DFT results

| Crystal | System | Theory | Remark | Adsorption energy, defined as E(adsorbate/surface) − E(surface) − E(free adsorbate) [eV] |
|---|---|---|---|---|
| O2 on GaN(10-10) where each outermost Ga holds one NH2 and each outermost N holds one H | coverage 1.01 per nm², intact | HSE06-D3//r2SCAN+rVV10 | not checked against measurements | -0.10 |